cubic Ga4BiSb3 [P-43m], wavelength: 250, thickness: 10 by DFT (PBEsol) => optical reflectance for 250 nm light 62 %, plasmonic figure of merit −ε′/ε″ at 250 nm 0.80, CIE 1976 lightness (L*) 71, a* (redness/greenness) 4, CIE 1976 colour parameter b* -3, C* 4